First-principles data

Within DFT (r2SCAN), K2Li2US4 (#12) is found to have a VBM-referenced center of mass of the occupied K 3p partial DOS of -14.39 eV and a VBM-referenced center of mass of the occupied U 5f partial DOS of -0.88 eV.
Within DFT (r2SCAN), Sc2IrPt3Sn4 (P-4m2) is found to have a V_zz(Ir) of -12.6 ×10²¹ V/m² and an iridium electric field gradient (EFG) asymmetry parameter of 0.00.